compound & symmetry & case & experiment & theory & result \\
\hline
VAgP2S6 & P2/c & - & - & r2SCAN+rVV10 & site magnetic moment (max.) 1.63 μB; μ0M 0.00 T; E(lowest non-FM order) − E(FM) -78 meV per magnetic atom \\
NiCoFeMn & P4mm & - & NiCoFeMn (fcc, Fm-3m): saturation moment per atom = 0.19 μB (as-cast, not at 0 K) & r2SCAN & net magnetic moment μ 2.37 Bohr magnetons per atom \\
Ni3SiAs5 & Pmn21 & - & - & r2SCAN & ΔEf -0.25 eV/atom \\
UON & F-43m & - & - & r2SCAN & ρ 11.74 g/cm³; formation energy ΔEcp relative to the most competing phases 27 meV atom⁻¹; cohesive energy of the solid 6.96 eV/atom \\
NiBa2C2Te & P2/c & - & - & r2SCAN+rVV10 & bulk modulus K 48 GPa \\
KNiF2 & P4/mmm & start: HSE06 & - & G₀W₀@HSE06 & G0W0 quasiparticle band gap with an HSE06 starting point 3.44 eV; minimum spin-conserving direct band gap (HSE06+G0W0) 3.71 eV; splitting between majority- and minority-spin conduction band edges in HSE06-based G0W0 0.00 eV; energy separation between spin-up and spin-down valence band maxima from one-shot GW on HSE06 0.00 eV \\
UMnB4 & Pbam & - & - & r2SCAN & ρ 9.43 g/cm³; formation energy ΔEcp relative to the most competing phases 11 meV atom⁻¹; cohesive energy of the solid 6.13 eV/atom; density of states at the Fermi level 0.45 per eV per atom \\
IrTeBr & Pnma & - & - & optB86b-vdW & mean atomic volume 24.6 Å³/atom \\